DFT results

Compound  System  Functional  Remark  Quadrupole interaction constant eQV_zz/h for zirconium-91 [MHz]  Nuclear quadrupole coupling asymmetry η
monoclinic ZrO₂  Nb_Zr–Fᵢ, charge -1, spin 1/2, about C1 symmetry, nucleus: Zr with 7 O at 2.05 to 2.30 Å, 3.38 Å from the atom with the most spin  HSE06  not checked against measurements  -34.2  0.79